Simulation summary

EAM (force field) run on L11 PdPt (space group R-3m, rhombohedral), +4.5% shear strain between [11-20] and [0001] finished: E_strain = 5.153 meV atom⁻¹, σ_shear = 2.451 GPa